{"compound": "AgYScAl", "space_group": "F-43m", "method": "HSE06", "formation enthalpy [eV/atom]": -0.41}
{"compound": "AgScZn2", "space_group": "F-43m", "method": "PBEsol+SOC", "formation enthalpy [eV/atom]": -0.28}
{"compound": "alpha-CW2", "space_group": "P-3m1", "lab value": "formation enthalpy = -26.4 kJ/mol, or -0.0912 eV/atom (298 K)", "method": "SG4", "formation enthalpy [eV/atom]": -0.02}
{"compound": "NbW2", "space_group": "Cmmm", "method": "HSE06", "formation enthalpy [eV/atom]": -0.06}